First-principles data

rigid-ion Morse (force field) run on ilmenite-type magnesium metastannate (space group No. 148) finished: volume = 11 Å³ per atom
DFT-LDA run on YHF (space group No. 216), on the lattice of ScHF finished: density of states within about 0.2 eV of the Fermi level = 0.327 states/eV per atom, mean Fermi velocity = 5.162 10⁵ m/s
r²SCAN run on bismuth antimonate (space group No. 14) finished: computed band gap = 2.0 eV
DFT-LDA run on Ge4SSeTe2, sheet finished: hole mass (harmonic mean over directions) = 0.099 m_e